{"compound": "TiN(111), with a full layer of F in the places of the next N versus amorphous SiO2 with 4.1 OH per nm²", "system": "initial uptake of MoOCl4 with no inhibitor, precursor at 10 Pa", "method": "transition-state theory on optB88-vdW//r2SCAN+rVV10 (no better than guessing on published processes)", "remark": "r2SCAN+rVV10 missed its lab check on sticking probabilities; first steps on ideal surfaces, not a film's selectivity; one patch of a glass that a learned potential made; the slab has a lower form; this approach missed its lab check on selectivity", "log10 of the uptake rate on F-covered TiN over that on SiO2 (250 °C)": 0.1, "log10 of the uptake rate on F-covered TiN over that on SiO2 (400 °C)": -0.2}